DFT-r2SCAN run on niobium oxide phosphate [P21/c], metal: Na finished: reduction limit against Na = 1.98 V, capacity for Na of the first step of reduction = 173 mAh/g